First-principles data

Compound  Symmetry  Functional  Electron effective mass for density of states calculations [m₀]  Effective DOS N_c (T = 300 K) [cm⁻³]  Energy offset of the second conduction band from the first [eV]  m_h* [m₀]  Density of states effective mass of holes [m₀]  Effective DOS N_v (T = 300 K) [cm⁻³]
PbFCl-type LaSeF  P4/nmm  r²SCAN  0.54  1e+19  0.89  0.85  2.1  7.4e+19